crystal  case  method  remark  C_Q(¹⁷O) [MHz]  asymmetry parameter η of the electric field gradient tensor
InGaZnO₄ in a low-density amorphous state at 5.24 g/cm³  O atom (bonded to 2 Ga and 2 Zn; to 1 Ga and 3 Zn without the defect; 2.21 Å from the defect) at an O vacancy (charge +2; the missing O was bonded to 1 In, 1 Ga and 1 Zn; nearest metals In at 1.8 Å, Zn at 2.1 Å, Ga at 2.5 Å, Zn at 2.8 Å and Zn at 3.1 Å)  DFT-r2SCAN  such values missed their lab check; a learned potential made the glass; includes a lasting rearrangement of the glass  3.26  0.29